1. uncovered (111) face of iridium, surface Ir atom (bonded to 9 Ir, and to C of the adsorbate; 0.2 Å above the adsorbate-free surface's top heavy atom) beside intact adsorbed CoCp(CO)2, coverage 0.98 × 10¹⁴ cm⁻²: r2SCAN ΔSCF on r2SCAN+rVV10 geometries (remark: its lab check passed, but had no case like this; partly dissociated, with a bond stretched by over 18%; at best metastable, as a reacted form is lower) core-level Ir 4f7/2 binding energy (from the Fermi level, calibrated to one measured line) 60.87 eV, core-level Ir 4f7/2 binding-energy shift (relative to the substrate's own line) 0.06 eV, initial-state part of the Ir 4f7/2 shift (relative to the substrate's own line) -0.15 eV, final-state (screening) part of the Ir 4f7/2 shift (relative to the substrate's own line) 0.21 eV